compound	case	theory	remark	result
N$_2$O* → NO* + N* on Mo(110) precovered with 2.7 CH$_2$CHCH$_2$/nm²	surface cell area 1.12 nm²	harmonic transition-state theory on rev-vdW-DF2	this method missed its lab check on clean surfaces' barriers; an adsorbed state may be short-lived; it may split as it lands	log10 of the forward rate constant in s⁻¹ at 200 °C 7.5; log10 of the forward rate constant in s⁻¹ at 300 °C 8.4; log10 of the forward rate constant in s⁻¹ at 400 °C 9.1
surface decomposition of CH$_3$N(CH$_3$)CH$_2$CH$_2$NCH$_3$* to CH$_3$N(CH$_3$)CH$_2$CHNCH$_3$* + H* on the Al termination of NiAl(100)	-	harmonic transition-state theory on rev-vdW-DF2	this method missed its lab check on barriers	log10 of the forward rate constant in s⁻¹ at 200 °C 5.7; log10 of the forward rate constant in s⁻¹ at 300 °C 7.0; log10 of the forward rate constant in s⁻¹ at 400 °C 8.0; log10 of the site-normalized backward rate constant in s⁻¹ at unit coverages, 300 °C 0.0
reaction Ir(Me-amd)(CO)2* → Ir(Me-amd)(CO)* + CO* on Ir(111) precovered with 6.2 CH3 per nm²	1.61 nm² cell, Me-amd: N,N'-dimethylacetamidinate	harmonic transition-state theory on RPBE//rev-vdW-DF2	may be too fast, as any rise to the separated fragments isn't counted; the reactant is unbound in this method, so this means little	log10 of the forward rate constant in s⁻¹ at 200 °C 10.9; log10 of the forward rate constant in s⁻¹ at 300 °C 11.4; log10 of the forward rate constant in s⁻¹ at 400 °C 11.7
elementary step *CH$_2$C(CH$_2$)NH → *CH$_2$C(CH$_2$)N + *H on the Ni/Si-terminated (010) facet of NiSi in the cell setting with b < a < c	-	harmonic transition-state theory on r²SCAN+rVV10//rev-vdW-DF2	the same calculation in rev-vdW-DF2 missed its lab check on barriers	log10 of the forward rate constant in s⁻¹ at 200 °C 1.3; log10 of the forward rate constant in s⁻¹ at 300 °C 3.3; log10 of the forward rate constant in s⁻¹ at 400 °C 4.8; log10 of the site-normalized backward rate constant in s⁻¹ at unit coverages, 300 °C 2.9
dissociation of adsorbed H$_2$O into adsorbed OH and H on the Rh(211) surface precovered with 1.7 MeCp ligands per nm²	surface cell area 1.78 nm²	harmonic transition-state theory on rev-vdW-DF2	this method missed its lab check on clean surfaces' barriers; the layer rearranges into a lower form than its reference; the layer has a lower arrangement that the search missed; counts from the reactant's rearranged layer	log10 of the forward rate constant in s⁻¹ at 200 °C 7.6; log10 of the forward rate constant in s⁻¹ at 300 °C 8.5; log10 of the forward rate constant in s⁻¹ at 400 °C 9.1
the reaction (CH3)2NNH2* → CH3N(CH2)NH2* + H* on Ru(0001) precovered with 1.3 dmpd per nm²	1.59 nm² cell, dmpd: 2,4-dimethylpentadienyl	harmonic transition-state theory on optB88-vdW//rev-vdW-DF2	the same calculation in rev-vdW-DF2 missed its lab check on clean surfaces' barriers; may be too fast, as any rise to the separated fragments isn't counted	log10 of the forward rate constant in s⁻¹ at 200 °C 5.9; log10 of the forward rate constant in s⁻¹ at 300 °C 7.0; log10 of the forward rate constant in s⁻¹ at 400 °C 7.9
reaction AlH(CH3)2* → AlH(CH3)* + CH3* on Al-terminated θ-CuAl2(001) precovered with 3.8 (Cp) per nm²	surface cell area 1.83 nm²	harmonic transition-state theory on r²SCAN+rVV10//rev-vdW-DF2	the same calculation in rev-vdW-DF2 missed its lab check on clean surfaces' barriers; the surface itself rearranges; an adsorbed state may be short-lived; the barrier may be far too high, as the path may not begin at the reactant's lowest pose; the saddle has no imaginary mode on a rigid slab; the layer rearranges into a higher form than its reference, and a lower one may exist; the search may have missed a lower arrangement of the layer	log10 of the forward rate constant in s⁻¹ at 200 °C -3.5; log10 of the forward rate constant in s⁻¹ at 300 °C -1.1; log10 of the forward rate constant in s⁻¹ at 400 °C 0.6; log10 of the site-normalized backward rate constant in s⁻¹ at unit coverages, 300 °C 7.2
surface step SiCl$_2$OC(CH$_3$)(CHC(CH$_3$)(O))* → SiClOC(CH$_3$)(CHC(CH$_3$)(O))* + Cl* on the Co/Si-terminated CoSi$_2$(110) surface	-	harmonic transition-state theory on r²SCAN+rVV10//rev-vdW-DF2	the same calculation in rev-vdW-DF2 missed its lab check on barriers	log10 of the forward rate constant in s⁻¹ at 200 °C 9.6; log10 of the forward rate constant in s⁻¹ at 300 °C 10.2; log10 of the forward rate constant in s⁻¹ at 400 °C 10.6; log10 of the site-normalized backward rate constant in s⁻¹ at unit coverages, 300 °C 9.9
the reaction Ru(acac)* → Ru* + acac* on Al/Ru-terminated RuAl(110)	acac: acetylacetonate	harmonic transition-state theory on r²SCAN+rVV10//rev-vdW-DF2	the same calculation in rev-vdW-DF2 missed its lab check on barriers; the slab's lower magnetic state isn't used	log10 of the forward rate constant in s⁻¹ at 200 °C 6.2; log10 of the forward rate constant in s⁻¹ at 300 °C 7.3; log10 of the forward rate constant in s⁻¹ at 400 °C 8.0; log10 of the site-normalized backward rate constant in s⁻¹ at unit coverages, 300 °C 7.4
*Pt(CH$_2$CHCH$_2$) → *Pt + *CH$_2$CHCH$_2$ on Pt(111)	-	harmonic transition-state theory on optB88-vdW//rev-vdW-DF2	the same calculation in rev-vdW-DF2 missed its lab check on barriers	log10 of the forward rate constant in s⁻¹ at 200 °C 4.6; log10 of the forward rate constant in s⁻¹ at 300 °C 6.0; log10 of the forward rate constant in s⁻¹ at 400 °C 6.9; log10 of the site-normalized backward rate constant in s⁻¹ at unit coverages, 300 °C 9.5